Compound, Case, Functional, Remark, Result
interstitial O in amorphous Ga-Zn oxide (Ga:Zn = 1:2), "at a site where it rests at charge 0 as a peroxide ion, with O bonded to Zn at 1.97 Å, Ga at 2.21 Å, Zn at 2.24 Å, and O bonded to Zn at 1.93 Å, Zn at 2.00 Å", HSE06, "a learned potential made the glass; not checked against measurements, and a related check on crystals missed; a single hole may be bound too weakly; one site in one model; includes a lasting rearrangement of the glass; a lower form of another sort isn't counted", transition level below conduction band (-1/-2) 2.34 eV; transition level above valence band (-1/-2) 0.42 eV
O_i in a-InGaZnO4 (quench rate 270 K/ps), "at a site where it rests at charge 0 as a peroxide ion, with O bonded to Ga at 1.84 Å, Zn at 2.01 Å, and O bonded to In at 2.13 Å", HISS, "a learned potential made the glass; not checked against measurements, and a related check on crystals missed; one site in one model", transition level below conduction band (0/-2) 1.60 eV; transition level above valence band (0/-2) 1.59 eV